Simulation summary

compound, space group, system, method, E_vac − E_VBM [eV]
In4GaP4As (100), "I-4m2, No. 119", 6.2 Å film, hybrid DFT (HSE06), 5.4